Cmc21 Ag2GeS3(100) on F-43m AlP(110) by r2SCAN+rVV10 with HSE06 band edges -> valence band step from AlP to Ag₂GeS₃ 0.13 eV, conduction band step from AlP to Ag₂GeS₃ -0.52 eV